{"compound": "SrAsPN₄", "space_group": "No. 9", "method": "DFT-PBEsol", "E_form [eV per atom]": -0.51}
{"compound": "Al₂In₂N₃P", "space_group": "No. 8", "method": "hybrid DFT (HSE06)", "E_form [eV per atom]": -0.45}
{"compound": "Mg₄Na₂Cs₂Sb₃As", "space_group": "No. 107", "method": "DFT (r2SCAN)", "E_form [eV per atom]": -0.69}
{"compound": "HfTi3N4", "space_group": "Pmmm", "method": "hybrid DFT (HSE06)", "remark": "doubtful: it includes the strain energy of another functional's geometry", "E_form [eV per atom]": -1.79}
{"compound": "SrLiSb", "space_group": "P-6m2", "method": "hybrid DFT (HSE06)", "E_form [eV per atom]": -0.99}
{"compound": "InVZrC", "space_group": "No. 164", "method": "DFT (LDA)", "remark": "doubtful: it includes the strain energy of another functional's geometry", "E_form [eV per atom]": -0.55}
{"compound": "W₃Ti", "space_group": "No. 123", "method": "hybrid DFT (HSE06)", "E_form [eV per atom]": 0.01}
{"compound": "ZrPtPb", "space_group": "F-43m", "method": "DFT (LDA)", "E_form [eV per atom]": -0.79}
{"compound": "Ni₂YGeAs", "space_group": "No. 107", "method": "DFT (r2SCAN)", "E_form [eV per atom]": -0.81}
{"compound": "Ga₆ZnMg", "space_group": "No. 123", "method": "hybrid DFT (HSE06)", "E_form [eV per atom]": 0.01}
{"compound": "Al₃IrCo₂", "space_group": "No. 123", "method": "RPA@PBEsol", "remark": "doubtful: it includes the strain energy of another functional's geometry", "E_form [eV per atom]": -0.66}
{"compound": "Bi₂ZnF₈", "space_group": "No. 12", "method": "SevenNet-l3i5 (machine-learned potential)", "E_form [eV per atom]": -2.44}